We ran LAK on Ni2VAl (Fm-3m) (remark: not checked against measurements; the lattice has imaginary phonons at 295 K in one or more functionals) and found that its areal ballistic conductance for transport normal to the (001) plane is 0.641 ×10¹⁵ S/m², its areal ballistic conductance for transport normal to the (110) plane is 0.670 ×10¹⁵ S/m², its areal ballistic conductance for transport normal to the (111) plane is 0.698 ×10¹⁵ S/m² and its direction-averaged specific Sharvin conductance is 0.673 ×10¹⁵ S/m².
When the polar dissociation of an isolated P(OH)3 molecule to P(OH)2⁺ and OH⁻ by electron impact is calculated with r2SCAN-D4//ωB97X-D3(BJ) (remark: not checked against measurements), the 0 K thermochemical limit for the reaction is 9.96 eV.
We ran DFT-r2SCAN on a Ga atom (with a share of the trapped electrons; neighbours O at 2.01, 2.04, 2.05 and 2.13 Å; nearest metal Zn at 2.69 Å; 1.56 Å from the defect) at an O vacancy (charge 0; the missing O was bonded to 2 Ga and 1 Zn; nearest metals Zn at 1.5 Å, Ga at 1.6 Å, Ga at 2.3 Å, Ga at 2.5 Å and Ga at 3.4 Å) in amorphous oxide with a metal composition of In:Ga:Zn = 2:1:1 (remark: not checked against measurements; a learned potential made the glass; with the core hole its sign may differ) and found that its initial-state Ga 1s core-level binding energy shift relative to the Ga average in the defect-free film is 0.32 eV and its Ga 1s BE shift (initial state only, same atom, defective minus pristine) is 0.06 eV.
When gaseous MgH(vinyl) (name: hydrido(vinyl)magnesium) is calculated with ωB97X-D3(BJ), the vibrational zero-point energy is 1.255 eV, the ω_min (harmonic) is 147 cm^-1 and the highest harmonic frequency ω_max is 3157 cm^-1.
We ran r2SCAN-D4//ωB97X-D3(BJ) on the gas-phase dissociation SiCpMe → SiCp + CH3 (remark: not checked against measurements) and found that its bond dissociation energy at 0 K is 2.69 eV.
We ran rev-vdW-DF2 on r2SCAN+rVV10 geometries on a single Mo adatom on free-standing pristine monolayer 1H-MoS2 under 2% biaxial tensile strain (remark: the same calculation in r2SCAN+rVV10 missed its lab check) and found that its E_b at the lowest-energy site, relative to the free atom (positive = bound) is 3.16 eV and its relative energy of the permeation transition state (reference: isolated atom) is -0.93 eV.
We ran LAK + Boltzmann transport with a constant mean free path on Ta3Ni2Si (Fd-3m) (r2SCAN structure) (remark: not checked against measurements) and found that its orbital magnetoresistance with the field perpendicular to the current (three-axis average, field × mean free path = 100 T nm) is 6.4 %, its orbital magnetoresistance with the field perpendicular to the current (three-axis average, field × mean free path = 1000 T nm) is 120 %, its orbital Δρ/ρ (B ∥ I, three-axis average, Bℓ = 100 T nm) is 3.2 % and its orbital Δρ/ρ (B ∥ I, three-axis average, Bℓ = 1000 T nm) is 32 %.
We ran rev-vdW-DF2 on the dissociation of adsorbed SiO into adsorbed O and adsorbed Si on the Si-terminated Mo5Si3(110) surface (remark: not checked against measurements) and found that its surface reaction energy ΔE, each adsorbate in its own cell is -0.19 eV.
When Al adatom on free-standing 1H-MoS2 monolayer with a Mo monovacancy (where it lands) is calculated with r2SCAN+rVV10 (remark: this method missed its lab check), the vertical distance from the sheet midplane is 0.00 Å.
When the reaction Ta-O + NH3 → Ta-NH2 + H-O of one molecule with one Ta-O bond in Ta2O5 in the amorphous state (at one 2.13 Å bond picked as typical, with the attacked Ta bonded to 6 O, and the leaving O to 3 Ta at angles of 98° and 147° to the bond) is calculated with r2SCAN+rVV10 (remark: this method missed its lab check on reaction energies; a learned potential made the glass; other bonds change too; the search is unsure in glasses with a metal; the attacked bond doesn't fully break), the reaction energy relative to the gas-phase molecule and the pristine glass (negative = exothermic) is 1.08 eV.
When CaTiO3 (perovskite, 8 f.u. cell, 4 Sn in place of Ti) (one quasi-random cell, stress-free) is calculated with DFT (LDA) (remark: not checked against measurements), the ΔE_f w.r.t. 0.5 CaTiO3 + 0.5 CaSnO3 (both perovskite) is 52.5 meV per formula unit.
We ran rev-vdW-DF2 on the CH3* adlayer on TiSi(210) (Si termination, b < c < a) (0.97 nm² cell) and found that its work function for an areal density of 6.2 adsorbates per nm² is 3.99 eV, its mean net charge per adsorbate from Bader analysis, coverage 6.2 per nm² is -0.62 e, its work function for an areal density of 7.2 adsorbates per nm² is 3.81 eV, its mean net charge per adsorbate from Bader analysis, coverage 7.2 per nm² is -0.61 e, its work function for an areal density of 8.2 adsorbates per nm² is 3.59 eV and its mean net charge per adsorbate from Bader analysis, coverage 8.2 per nm² is -0.60 e.
We ran DFT (LDA) on an antiparallel bilayer of MoSe2 on WSe2 midway between AbA BaB and AbA CbC stacking (sites lettered from the bottom, anions in capitals, strained to a common lattice, doped by two symmetric gates, carriers at 300 K, atoms held fixed) (remark: not checked against measurements) and found that its electronic free energy relative to AbA BaB stacking with 3×10¹³ holes per cm² is 34.82 meV per unit cell, its electronic free energy relative to AbA BaB stacking with 1×10¹³ holes per cm² is 33.64 meV per unit cell, its electronic free energy relative to AbA BaB stacking with 0.3×10¹³ holes per cm² is 33.11 meV per unit cell, its electronic free energy relative to AbA BaB stacking with no carriers is 32.87 meV per unit cell, its electronic free energy relative to AbA BaB stacking with 0.3×10¹³ electrons per cm² is 32.96 meV per unit cell and its electronic free energy relative to AbA BaB stacking with 1×10¹³ electrons per cm² is 33.13 meV per unit cell.
We ran rev-vdW-DF2//r2SCAN+rVV10 on the reaction MoF6 → MoF5* + F* at a full inhibitor layer of bis(dimethylamino)dimethylsilane (bound by SiMe2(NMe2)2 + H* → SiC4H12N* + C2H7N; 2.1 per nm²), less one molecule per cell, on amorphous SiO2 surface with an OH density of 4.1 nm⁻² (1.45 nm² cell) (remark: not checked against measurements; its electronic state is in doubt; one patch of a glass that a learned potential made; the reference layer relaxed to a lower form; the slab has a lower form) and found that its surface reaction barrier starting from the adsorbed state is 1.83 eV.
We ran ωB97M-V/SMD//B3LYP-D4 on the aqueous cleavage of the Si-H bond of Si(SiH3)3-H (a cluster model of silicon) by water (helped by HF) (3 further explicit waters, etchant at 1 mol/L, associative path) (remark: this method missed its lab check) and found that its electronic energy of the pre-reaction complex with respect to the separated reactants is -21.9 kJ mol⁻¹, its TS1 electronic energy relative to infinitely separated reactants (Si-O bond forming, 2 H transfers) is 92.1 kJ mol⁻¹, its electronic energy ΔE of the addition intermediate referenced to the free reactants is 84.0 kJ mol⁻¹, its electronic energy of the second transition state (Si–H bond breaking with hydrogen transfer) with respect to the isolated reactants is 84.8 kJ mol⁻¹ and its ΔE_elec of the product complex vs. separated reactants is -40.6 kJ mol⁻¹.
We ran ωB97M-V/SMD//B3LYP-D4 on the first transition state in the aqueous oxidation of the Si-H bond of Si(OH)2F-H by H2O2 (3 further explicit waters, etchant at 1 mol/L, multistep oxidation; at this point: Si-O forms and 2 H transfers) and found that its Wiberg bond index (WBI) for the Si-H bond to the departing group is 0.81, its IAO atomic charge at the Si centre is 1.68 e, its q_IAO(leaving H) is -0.26 e and its Wiberg bond index of the forming Si–O bond is 0.47.